At the DFT (PBEsol) level, RhTc3Y2 [P63/mmc] shows a rigidity modulus of 55 GPa and an E of 150 GPa.
According to DFT (r2SCAN), AlBGe4O12Tl2 [I-4] has a rigidity modulus of 25.1 GPa and an E of 65 GPa.